Computed values

Compound & Case & Method & Remark & E$_{rel}$ with respect to H_ads [eV] \\
\hline
subsurface interstitial H under the Rh(100) surface & the most weakly bound atom of an adsorbed layer of 10.4 H atoms/nm² (6 per cell), with the others left on the surface, most stable site up to 2.15 Å deep & RPBE on rescaled rev-vdW-DF2 geometries & the same calculation in rev-vdW-DF2 missed its lab check on pure metals & 0.78 \\
subsurface hydrogen occupying an interstitial position in Cu(100) & least tightly bound of 6 adsorbed H per cell (10.2 per nm²), incorporated at its most favorable site up to 2.15 Å into the slab, with the others kept on the surface & RPBE on rescaled rev-vdW-DF2 geometries & the same calculation in rev-vdW-DF2 missed its lab check on pure metals; a host atom moved far off its site; metastable, as a structure with another adatom moved lies lower; reference state: metastable, as a structure with another adatom moved lies lower & 0.17 \\
H_i beneath the ferromagnetic Ni(111) surface & weakest-bound of 7 H_ads per cell (14.7 nm⁻²) taken to its lowest-energy site with depth between 2.15 and 4.3 Å, the rest remaining H_ads & BEEF-vdW on rescaled rev-vdW-DF2 geometries & the same calculation in rev-vdW-DF2 missed its lab check on pure metals & 0.58 \\
subsurface hydrogen occupying an interstitial position in Pd(111) & least tightly bound of 6 adsorbed H per cell (10.1 per nm²), incorporated at its most favorable site up to 2.15 Å into the slab, with the others kept on the surface & rev-vdW-DF2 & this method missed its lab check on pure metals & 0.39 \\